DFT results

When arsenic on a lattice site next to platinum on a lattice site in diamond cubic silicon (charge -1, spin 1, about C3v symmetry, nucleus: Si with 4 Si at 2.36 to 2.37 Å, 3.8 Å from the atom with the most spin, mean of 6 alike) is calculated with r2SCAN on HSE06 geometries (remark: the ground state is unsure; sensitive to the k-mesh), the net spin on the atom (in its Voronoi cell) is 0.043 electrons.